[r2SCAN+rVV10] tetragonal TlBiSnBr₆ (P4₂nm, tetragonal): closest Bi–Br contact distance = 2.84 Å, closest Sn–Br contact distance = 2.91 Å, closest Tl–Br contact distance = 3.22 Å
[r²SCAN] Ca2Au4GaAl3 (P-4m2): closest Au–Al contact distance = 2.50 Å, closest Au–Ga contact distance = 2.61 Å, closest Ca–Au contact distance = 3.32 Å